DFT results

NbTi2ZrN4 in P4/mmm / DFT-r2SCAN / formation energy: -1.70 eV/atom
AgCu2Sn in Ama2 / DFT-PBEsol / lowest optical phonon at the zone centre (negative if imaginary): 60.29 cm⁻¹ / electron-phonon coupling constant λ: 0.345 / electrons' mean free path at 300 K: 12.09 nm